SrSeO3 in P1 by r²SCAN → conduction-band effective mass 4.80 m₀
rhombohedral Y2Fe2Ni15 in No. 166 by r²SCAN → Y 4d orbital occupancy per atom 2.3, occupied Y 4d band centre relative to EF -2.87 eV, Fe 3d orbital occupancy per atom 6.6, occupied Fe 3d band centre relative to EF -3.27 eV, Ni 3d orbital occupancy per atom 8.8, occupied Ni 3d band centre relative to EF -2.19 eV
hexagonal GeO2 in No. 182 by r²SCAN → mean atoms-in-molecules (AIM) basin volume for Ge 7.8 Å^3, mean atoms-in-molecules (AIM) basin volume for O 18.5 Å^3
triclinic MgSnP2O7 in No. 2 by r²SCAN → Sn 5s orbital occupancy per atom 1.8, VBM-referenced center of mass of the occupied Sn 5s partial DOS -3.49 eV, Sn 5p orbital occupancy per atom 1.0, VBM-referenced center of mass of the occupied Sn 5p partial DOS -4.52 eV, P 3p orbital occupancy per atom 1.1, VBM-referenced center of mass of the occupied P 3p partial DOS -6.88 eV
MoOF in C2/m by r2SCAN+U+rVV10 → mean atoms-in-molecules (AIM) basin volume for Mo 13.9 Å^3, mean atoms-in-molecules (AIM) basin volume for O 12.3 Å^3, mean atoms-in-molecules (AIM) basin volume for F 11.7 Å^3
hexagonal CsAlF4 in No. 189 by r²SCAN → conduction-band effective mass 0.58 m₀
orthorhombic Li8Sb2S in No. 71 by r²SCAN → shortest Li–S bond length 2.41 Å, nearest-neighbour Li–Li distance 2.68 Å, shortest Li–Sb bond length 2.81 Å
monoclinic CuNb3O8 in No. 14 by r²SCAN → C11 193 GPa, C12 116 GPa, C13 95.5 GPa, C22 246 GPa, C23 117 GPa, C33 193 GPa
Ni2RhZn4 in I4/mmm by r²SCAN → C11 202 GPa, C12 120 GPa, C13 133 GPa, C33 159 GPa, C44 97.8 GPa, C66 87.5 GPa
tetragonal BaFeIrAs2 in No. 119 by r²SCAN → mean atoms-in-molecules (AIM) basin volume for Ba 26.2 Å^3, mean atoms-in-molecules (AIM) basin volume for Fe 12.2 Å^3, mean atoms-in-molecules (AIM) basin volume for Ir 22.0 Å^3, mean atoms-in-molecules (AIM) basin volume for As 23.1 Å^3
tetragonal FeRh4Cu in No. 123 by r²SCAN → PDOS(EF) of iron 3d orbitals per eV per atom of Fe 0.61, PDOS(EF) of rhodium 4d orbitals per eV per atom of Rh 1.58, PDOS(EF) of copper 3d orbitals per eV per atom of Cu 0.48
orthorhombic Ba3Ti2O7 in No. 42 by r²SCAN → B/G ratio 1.93, longitudinal sound velocity 5.36 km s⁻¹, vt 2.97 km s⁻¹, average sound velocity 3.31 km s⁻¹, Debye temperature θD 405 K, minimum lattice thermal conductivity 1.1 W/(m K)
tetragonal ZnNiFeF6 in No. 102 by HSE → calculated band gap 3.22 eV
tetragonal MnFeSi2 in No. 123 by r²SCAN → μ0M 0.18 T, spin polarisation at the Fermi level -65 %
Na2Sn(C2O4)2 in C2/c, 119Sn Mössbauer spectrum by r²SCAN → tin isomer shift referenced to SnO2 or CaSnO3 3.61 mm/s, Sn quadrupole splitting 1.85 mm/s, main component Vzz of the EFG tensor at Sn -21.4 ×10²¹ V/m², quadrupole asymmetry parameter for tin 0.51
LaMg4Al2 in Cmmm by r²SCAN → C11 75.8 GPa, C12 35.9 GPa, C13 36.6 GPa, C22 72.0 GPa, C23 37.2 GPa, C33 75.0 GPa